First-principles data

At the rev-vdW-DF2 level, monoclinic ScIn3Se4Te2 in Cm, No. 8 shows a ρ of 5.428 g/cm³, an average nearest-neighbour interatomic distance of 2.692 Å, a lattice parameter a of 19.73 Å, a lattice parameter b of 4.141 Å, a c of 7.232 Å and a conventional unit-cell parameter β of 96.03 degrees.

At the PBEsol level, tetragonal Ir2PtGa3 in P4/mmm, No. 123 shows a ρ of 15.41 g/cm³, an average nearest-neighbour interatomic distance of 2.635 Å, a lattice parameter a of 3.113 Å, a c of 8.770 Å and an average Ir-site bond length (8 nearest neighbors) of 2.637 Å.

According to r²SCAN, tetragonal Sc2AuIn8 in P4/mmm, No. 123 has a ρ of 7.877 g/cm³, an average nearest-neighbour interatomic distance of 3.002 Å, a lattice parameter a of 4.639 Å, a c of 11.81 Å and an average Au-site bond length (8 nearest neighbors) of 2.826 Å.

At the HSE06+D3 level, ZnBi2S4 in P-3m1 shows a ρ of 5.447 g/cm³, an average nearest-neighbour interatomic distance of 2.582 Å, a lattice parameter a of 4.080 Å, a c of 25.87 Å and a mean first-shell distance ⟨R⟩ for the Bi site of 2.762 Å.

At the r²SCAN level, rhombohedral Cd3MnTe4 in R3m, No. 160 (spins antiparallel between neighbouring (10-10) planes) shows a ρ of 5.449 g/cm³ and an average nearest-neighbour interatomic distance of 2.799 Å.

According to r²SCAN, Ba2GeO4 in P21/c has a ρ of 5.723 g/cm³, an average nearest-neighbour interatomic distance of 2.005 Å, a lattice parameter a of 6.013 Å, a lattice parameter b of 7.611 Å, a c of 11.83 Å and a conventional unit-cell parameter β of 118.1 degrees. When Ba2GeO4 (orthorhombic, Pnma) is measured, the density is 5.71 g/cm³.

According to r²SCAN, orthorhombic AlGaNAs in Pmm2, No. 25 (Pmm2-ordered, unlike-pair fraction 22%) has a ρ of 4.802 g/cm³, an average nearest-neighbour interatomic distance of 2.109 Å, a lattice parameter a of 3.560 Å, a lattice parameter b of 3.594 Å and a c of 15.05 Å.

According to r²SCAN, monoclinic YLuMg2P2O2 in P2/m, No. 10 has a ρ of 4.873 g/cm³, an average nearest-neighbour interatomic distance of 2.315 Å, a lattice parameter a of 6.904 Å, a lattice parameter b of 3.986 Å, a c of 10.32 Å and a conventional unit-cell parameter β of 102.9 degrees.

At the r²SCAN level, tetragonal VTaGe in I4/mmm, No. 139 shows a ρ of 10.44 g/cm³, an average nearest-neighbour interatomic distance of 2.555 Å, a lattice parameter a of 3.774 Å, a c of 13.60 Å and an average V-site bond length (5 nearest neighbors) of 2.644 Å.

According to r²SCAN, HfSn3O8 in P2 has a ρ of 7.652 g/cm³, an average nearest-neighbour interatomic distance of 2.035 Å, a lattice parameter a of 4.794 Å, a lattice parameter b of 5.735 Å, a c of 5.230 Å and a conventional unit-cell parameter β of 90.64 degrees.

According to r²SCAN, hexagonal Hf3Zr3CoSb2 in P-62m, No. 189 has a ρ of 9.848 g/cm³, an average nearest-neighbour interatomic distance of 2.795 Å, a lattice parameter a of 7.748 Å, a c of 3.606 Å and an average Co-site bond length (6 nearest neighbors) of 2.572 Å.

According to r²SCAN, monoclinic BaSrGa2 in C2, No. 5 has a ρ of 4.098 g/cm³, an average nearest-neighbour interatomic distance of 2.976 Å, a lattice parameter a of 8.830 Å, a lattice parameter b of 15.18 Å, a c of 9.086 Å and a conventional unit-cell parameter β of 104.1 degrees.

At the r²SCAN level, cubic TiPdNi4 in F-43m, No. 216 (uniaxial strain ∥ [001]: -2.4%) shows a ρ of 9.086 g/cm³, an average nearest-neighbour interatomic distance of 2.435 Å, a shortest center-to-vertex distance in the Ti coordination polyhedron of 2.681 Å, a first-shell Ti bond distance (max.) of 2.848 Å and an average Poisson strain of 0.787 %.

According to rev-vdW-DF2, rhombohedral HfZrVS6 in R3, No. 146 has a ρ of 4.645 g/cm³, an average nearest-neighbour interatomic distance of 2.438 Å, a lattice parameter a of 6.084 Å, a c of 17.16 Å and an average S-site bond length (3 nearest neighbors) of 2.495 Å.

According to PBEsol, orthorhombic MnNi3Se2S2 in Cmm2, No. 35 has a ρ of 5.459 g/cm³, an average nearest-neighbour interatomic distance of 2.182 Å, a lattice parameter a of 7.210 Å, a lattice parameter b of 7.401 Å, a c of 5.165 Å and an average Mn-site bond length (10 nearest neighbors) of 2.434 Å.

According to r²SCAN, tetragonal Ba3Hf2O7 in I4/mmm, No. 139 has a ρ of 7.761 g/cm³, an average nearest-neighbour interatomic distance of 2.248 Å, a lattice parameter a of 4.160 Å, a c of 21.78 Å and an average Hf-site bond length (6 nearest neighbors) of 2.083 Å.

At the PBEsol level, cubic RuIrCuZn in F-43m, No. 216 shows a ρ of 13.23 g/cm³, an average nearest-neighbour interatomic distance of 2.582 Å, a lattice parameter a of 5.963 Å and an average Ru-site bond length (8 nearest neighbors) of 2.582 Å.

At the r²SCAN level, rhombohedral La4Co2Cu in R-3m, No. 166 shows a ρ of 7.048 g/cm³, an average nearest-neighbour interatomic distance of 2.585 Å, a lattice parameter a of 5.260 Å, a c of 21.74 Å and a mean first-shell distance ⟨R⟩ for the La site of 3.307 Å.

According to PBEsol, Heusler NbCo2Al (uniaxial strain ∥ [001]: -1%) has a ρ of 7.746 g/cm³, an average nearest-neighbour interatomic distance of 2.549 Å, a shortest center-to-vertex distance in the Al coordination polyhedron of 2.549 Å, a first-shell Al bond distance (max.) of 2.549 Å and an average Poisson strain of 0.343 %.

At the r²SCAN level, trigonal CrRuGa in P3m1, No. 156 shows a ρ of 9.016 g/cm³, an average nearest-neighbour interatomic distance of 2.580 Å, a lattice parameter a of 4.244 Å, a c of 5.261 Å and an average Ru-site bond length (14 nearest neighbors) of 2.788 Å.

At the PBEsol level, orthorhombic Sr4Li3Sn in Pmm2, No. 25 shows a ρ of 2.825 g/cm³, an average nearest-neighbour interatomic distance of 3.184 Å, a lattice parameter a of 4.584 Å, a lattice parameter b of 4.958 Å, a c of 12.67 Å and an average Li-site bond length (2 nearest neighbors) of 2.952 Å.

At the PBEsol level, monoclinic Rb2MgZn2S4 in C2/m, No. 12 shows a ρ of 3.677 g/cm³, an average nearest-neighbour interatomic distance of 2.563 Å, a lattice parameter a of 14.94 Å, a lattice parameter b of 3.826 Å, a c of 7.539 Å and a conventional unit-cell parameter β of 107.8 degrees.

According to r²SCAN, monoclinic Sn3Ge7Pb2 in Cm, No. 8 has a ρ of 6.161 g/cm³, an average nearest-neighbour interatomic distance of 2.570 Å, a lattice parameter a of 16.12 Å, a lattice parameter b of 4.311 Å, a c of 10.33 Å and a conventional unit-cell parameter β of 106.1 degrees.

According to r²SCAN, monoclinic Ti5W3C2N2 in C2, No. 5 has a ρ of 9.226 g/cm³, an average nearest-neighbour interatomic distance of 2.064 Å, a lattice parameter a of 5.892 Å, a lattice parameter b of 8.624 Å, a c of 5.973 Å and a conventional unit-cell parameter β of 91.13 degrees.